Computed values

| formula | symmetry | functional | result |
|---|---|---|---|
| BaAcNi3As3O | No. 129 | DFT (r2SCAN) | charge-current spin polarization P_j (majority spin positive) 0.0 %; minimum plasma energy ħω_p over all directions 0.38 eV; largest principal value of the plasma frequency tensor 4.82 eV; product of bulk resistivity and electron mean free path 15.1 10⁻¹⁶ Ω m²; resistivity times electron mean free path along the axis where the product is smallest 10.1 10⁻¹⁶ Ω m²; root-mean-square Fermi speed ⟨v_F²⟩^(1/2) 4.60 10⁵ m/s |
| TiIrGa | No. 62 | DFT (PBE) | charge-current spin polarization P_j (majority spin positive) 0.0 % |
| B2 CaTl | - | r²SCAN+rVV10 | charge-current spin polarization P_j (majority spin positive) 0.0 %; root-mean-square Fermi speed ⟨v_F²⟩^(1/2) 10.81 10⁵ m/s; minimum plasma energy ħω_p over all directions 6.85 eV; product of bulk resistivity and electron mean free path 11.6 10⁻¹⁶ Ω m²; resistivity times electron mean free path along the axis where the product is smallest 11.6 10⁻¹⁶ Ω m²; resistivity–mean free path product along the least favorable axis 11.6 10⁻¹⁶ Ω m² |
| β-molybdenum monoboride | No. 63 | DFT (r2SCAN) | charge-current spin polarization P_j (majority spin positive) 0.0 % |
| Nb4CuGe3 | No. 140 | DFT (r2SCAN) | charge-current spin polarization P_j (majority spin positive) 0.0 %; minimum plasma energy ħω_p over all directions 2.48 eV; largest principal value of the plasma frequency tensor 3.12 eV; product of bulk resistivity and electron mean free path 23.5 10⁻¹⁶ Ω m²; resistivity times electron mean free path along the axis where the product is smallest 19.0 10⁻¹⁶ Ω m²; resistivity–mean free path product along the least favorable axis 26.6 10⁻¹⁶ Ω m² |
| Zr5Sn2N3 | No. 166 | r²SCAN+rVV10 | charge-current spin polarization P_j (majority spin positive) 0.0 %; root-mean-square Fermi speed ⟨v_F²⟩^(1/2) 5.74 10⁵ m/s; minimum plasma energy ħω_p over all directions 2.86 eV; product of bulk resistivity and electron mean free path 16.9 10⁻¹⁶ Ω m²; resistivity times electron mean free path along the axis where the product is smallest 13.7 10⁻¹⁶ Ω m²; resistivity–mean free path product along the least favorable axis 31.5 10⁻¹⁶ Ω m² |
| L21 Co2MnAl | - | DFT (r2SCAN) | charge-current spin polarization P_j (majority spin positive) 50 % |
| BaMgGa | No. 129 | DFT (r2SCAN) | charge-current spin polarization P_j (majority spin positive) 0.0 %; minimum plasma energy ħω_p over all directions 0.94 eV; largest principal value of the plasma frequency tensor 3.92 eV; product of bulk resistivity and electron mean free path 20.9 10⁻¹⁶ Ω m²; resistivity times electron mean free path along the axis where the product is smallest 14.4 10⁻¹⁶ Ω m²; resistivity–mean free path product along the least favorable axis 232.8 10⁻¹⁶ Ω m² |